We ran rev-vdW-DF2 on the Langmuir–Hinshelwood step acac(a) + N2H4(a) → Hacac(a) + NH2NH(a) over Ru(10-11) (Hacac: acetylacetone (enol), acac: acetylacetonate) (remark: not checked against measurements) and found that its ΔEr (each adsorbed species calculated separately) is -0.02 eV.
When a Mo atom (in Cl3MoO; bonded to O and 3 Cl, and to 3 Al of the surface) of the adsorbed product of the step MoOCl4 → MoOCl3* + Cl* on bare Al(111) (coverage 0.91 per nm²) is calculated with PBEsol ΔSCF on r2SCAN+rVV10 geometries (remark: its lab check passed, but had no case like this; its calibration, in a metal, may not carry over; the product may have lower forms; less sure for a transition metal in a compound), the binding energy of the Mo 3d5/2 photoemission line (zero at the Fermi level, calibrated using one measured line) is 228.65 eV.
We ran LAK on r2SCAN geometries on an H atom (of a hydroxyl; nearest O at 0.983 and 1.70 Å; its O has Zn at 1.96 Å (which has 4 O), Zn at 2.14 Å (5 O), Ga at 2.30 Å (6 O)) at interstitial H (charge +1; as a hydroxyl; nearest metals Ga at 2.5 Å, Zn at 2.5 Å, Zn at 2.7 Å, Ga at 2.8 Å and Ga at 3.0 Å) in InGaZnO4 in the amorphous phase (remark: such values missed their lab check, which had only other elements; a learned potential made the glass; includes a lasting rearrangement of the glass) and found that its C_Q(²H) is 0.230 MHz and its quadrupolar asymmetry parameter ηQ is 0.02.
We ran optB88-vdW//r2SCAN+rVV10 on the reaction MoO2Cl2 → MoOCl2* + O* at a full inhibitor layer of acetic acid (bound by AcOH → C2H3O2* + ½ H2; 7.4 per nm²) on clean (110) facet of W (lateral cell area: 1.48 nm²) (remark: not checked against measurements; the inhibitors move aside, over an unknown barrier) and found that its reaction energy with the products still adsorbed, referenced to the separated reactants is 0.70 eV.
When a SrTiO3–SrZrO3 perovskite superlattice with (111) orientation (period of 3 + 1 cation planes, relaxed to zero stress, P-1, pseudocubic frame with a ≤ b ≤ c) is calculated with r2SCAN+rVV10 (remark: this method missed its lab check; omits the quantum motion that keeps real SrTiO3 non-polar), the ω_soft (E ∥ a) is 91 cm-1, the ω_soft (E ∥ b) is 67 cm-1, the polar soft-mode frequency ωSM along c is 67 cm-1, the relative contribution of the soft mode to the lattice dielectric constant along a is 0.74, the b-axis soft-mode contribution normalized to the b-axis ionic dielectric constant is 0.80 and the soft-mode fraction of the ionic dielectric tensor component ε_ion,cc is 0.42.
We ran LDA on r2SCAN+rVV10 geometries on FE HfO2(001) (Pca2_1) between Co-terminated CoSi2(001) plates with no voltage across them (8-cation-layer film, CaF2-type CoSi2 electrodes strained to the film's lattice, monodomain, sharp interfaces, polarization referenced to the cubic fluorite phase) (remark: the same calculation in r2SCAN+rVV10 missed its lab check; the electrode is strained by up to 5.6%; includes any change in the interface's bonding) and found that its switching-induced shift of the electron injection barrier (P away from minus toward the electrode) is -1.10 eV.
We ran ωB97M-V/SMD//B3LYP-D4 with no outer waters on the aqueous conversion of [Cu(C3H4N2)2(H2O)4]²⁺ (octahedral, doublet, ligand bound by 2 ring N, protonated at ring N ×2) to [Cu(C3H4N2)2(H2O)3]²⁺ (square pyramidal, doublet, ligand bound by 2 ring N, protonated at ring N ×2) (balanced by liquid water; ligand, in any protonation state: pyrazole) (remark: not checked against measurements) and found that its standard Gibbs energy change at 25 °C is 2.0 kJ mol⁻¹.
We ran RPBE//rev-vdW-DF2 on the reaction AlI4* → AlI3* + I* on Al-terminated θ-CuAl2(001) (remark: this method puts whole depositions too far uphill; an adsorbate has partly split) and found that its ΔEr (each adsorbed species calculated separately) is -0.31 eV.